Calculated properties

We ran PET-OMat-S (machine-learned potential) on TaNbNi3 (P4mm, No. 99) and found that its heat of formation is -0.24 eV atom⁻¹. We ran r²SCAN on PdGaBr6 (P-1) and found that its calculated density is 5.175 g/cm³, its mean distance to the closest neighbouring atom is 2.486 Å, its cell parameter a is 6.379 Å, its lattice parameter b is 6.403 Å, its c is 6.835 Å and its Br-site bond distance averaged over the first neighbor shell is 2.541 Å. We ran DD-r²SCANH on C24H22N2O4 (P-1, No. 2) and found that its calculated band-gap energy is 3.66 eV. When LaAgSeTe (R-3m, No. 166) is calculated with GGA-PBEsol, the cell parameter a is 4.739 Å, the c is 34.79 Å, the calculated density is 6.673 g/cm³ and the mean distance to the closest neighbouring atom is 2.866 Å. We ran GGA-PBEsol on Nb4W5 (I4/mmm, No. 139) (+1.2% uniaxial strain along [110]) and found that its volume is 16.4 Å3/atom. When Ir2Ga5 (C2/c, No. 15) is calculated with PET-OMat-S (machine-learned potential) (remark: without LO-TO splitting), the highest optical phonon frequency at Γ is 274 1/cm. When MgCN2 (R-3m) (-1.5% biaxial strain in the (11-20) plane, other dimensions held) is calculated with SCAN+rVV10 (remark: doubtful), the CBM effective mass is 0.93 m0. We ran PET-OMat-S (machine-learned potential) on NbPt6Zn (Cmmm, No. 65) and found that its heat of formation is -0.53 eV atom⁻¹.